Simulation summary

## InGaZnO₄ in the amorphous phase, O atom (neighbours Ga at 1.86 Å (which has 4 O), Zn at 2.02 Å (4 O), In at 2.19 Å (5 O), In at 2.26 Å (6 O); 2.57 Å from the defect) at an O vacancy (charge 0; the missing O was bonded to 2 In, 1 Ga and 1 Zn; nearest metals In at 2.1 Å, Zn at 2.2 Å, In at 2.3 Å, Ga at 2.4 Å and Zn at 3.3 Å)
LAK ΔSCF on r2SCAN geometries results
remark: not checked against measurements; a learned potential made the glass
XPS chemical shift ΔE_b of the O 1s level relative to its mean in the defect-free film: 1.00 eV